Task: estimate the DFT (r2SCAN) result for V6SnGe [Pm-3].
Answer: avg. Bader charge (V) 0.44 e, avg. Bader charge (Sn) -1.29 e and avg. Bader charge (Ge) -1.33 e

Q: What does r2SCAN+rVV10 give for Na2YInBr6 [R3]?
A: The avg. Bader charge (Na) is 0.88 e, the avg. Bader charge (Y) is 2.10 e, the avg. Bader charge (In) is 0.76 e and the avg. Bader charge (Br) is -0.77 e.

Q: What does r2SCAN shifted to the HSE06 gap give for Na2DyWO4(PO4) [Ibca]?
A: The zero-frequency electronic refractive index is 1.70, the optical permittivity ε_opt is 2.90, the refractive index at a wavelength of 589 nm is 1.73, the double refraction at long wavelengths is 0.040, the Δn at 589 nm is 0.042 and the Abbe's number is 48.

Q: What does DFT (r2SCAN) give for BaPd2Zn9 [I4_1/amd]?
A: The product of resistivity and electron mean free path along the least favourable axis is 18.2 ×10⁻¹⁶ Ω m².

Q: What does r2SCAN+U give for AgVP2O7 [P2_1/c]?
A: The average electron effective mass is 34.00 m_0.

Q: What does DFT (r2SCAN) give for Nb2B3 [Cmcm]?
A: The imaginary part of the interband dielectric function at 0.5 eV is 89, the imaginary part of the interband dielectric function at 0.75 eV is 64, the imaginary part of the interband dielectric function at 1 eV is 42, the imaginary part of the interband dielectric function at 1.25 eV is 27, the imaginary part of the interband dielectric function at 1.5 eV is 23 and the imaginary part of the interband dielectric function at 2 eV is 18.

Task: estimate the DFT (r2SCAN) result for TiVC2 [P6_3/mmc].
Answer: real part ε_1 of the complex permittivity for 633 nm light 0.66 and imaginary part of the dielectric constant at a wavelength of 633 nm 27

Task: estimate the DFT (r2SCAN) result for La3ScGa2 [Ibam].
Answer: net spin moment 0.36 μB per atom

Q: What does DFT (r2SCAN) give for BaSr3Zn4 [P4/mmm]?
A: The imaginary part of the interband dielectric function at 0.5 eV is 68, the imaginary part of the interband dielectric function at 0.75 eV is 45, the imaginary part of the interband dielectric function at 1 eV is 23, the imaginary part of the interband dielectric function at 1.25 eV is 13, the imaginary part of the interband dielectric function at 1.5 eV is 11 and the imaginary part of the interband dielectric function at 2 eV is 11.

Task: estimate the r2SCAN+U result for CoMnO4 [C2/c].
Answer: shear modulus G 72.1 GPa, E 178 GPa, negative ratio of transverse to axial strain 0.24, ρ 4.66 g/cc, bulk modulus 113 GPa and universal elastic anisotropy index 0.35

Task: estimate the DFT (r2SCAN) result for Hf3CSb [Cmcm].
Answer: elastic stiffness C11 260 GPa, elastic stiffness C12 105 GPa, elastic stiffness C13 103 GPa, elastic stiffness C22 185 GPa, elastic stiffness C23 121 GPa and elastic stiffness C33 301 GPa

Q: What does DFT (r2SCAN) give for Ca3PtZn3 [C2/m]?
A: The elastic stiffness C44 is 26.1 GPa, the elastic stiffness C55 is 17.6 GPa, the elastic stiffness C66 is 21.1 GPa, the elastic stiffness C15 is -4.2 GPa, the elastic stiffness C25 is 5.1 GPa and the elastic stiffness C35 is -3.3 GPa.